Q: What does DFT-HSE06 give for a (11-20) film of KCaCO3F (about 8 Å thick, with Se for the outermost O)?
A: The electron affinity (EA) is 1.96 eV.

Task: estimate the PBE+D3 result for CaHgAs [P-62m].
Answer: near-Fermi-level density of states (DOS, window half-width ≈ 0.4 eV) 0.394 states/eV per atom

Task: estimate the DFT-HSE06 result for a (10-10)-oriented surface of Sc2InN3 [No. 164] (11.2 Å film).
Answer: E_vac − E_VBM 4.00 eV

Task: estimate the DFT-PBE result for Ge substituting for N (site 3 of 4) in Sc5InN6 [Cmmm] (1 in 12).
Answer: substitution energy E_sub 5.85 eV

Task: estimate the PW91 result for vanadium substituting for tungsten in tetragonal WSi2 [No. 139] (11.1% V).
Answer: near-Fermi-level density of states (DOS, window half-width ≈ 0.4 eV) 0.185 states/eV per atom

Q: What does DFT (LDA) give for a sheet of GeBi2S2Te2 [R3m] (2 layers)?
A: The cleavage energy is 0.32 J/m^2.

Task: estimate the GFN1-xTB (tight binding) result for GeSi2 [No. 119].
Answer: computed largest eigenvalue gap in the neighborhood of the Fermi level 0.370 eV and computed energy of the lowest unoccupied state relative to the highest occupied state 0.370 eV

Task: estimate the PET-OMat-S (machine-learned potential) result for the (110) surface of Fe3Ni2 [I4/mmm] (3.5 Å film).
Answer: surface energy γ 2.45 J/m^2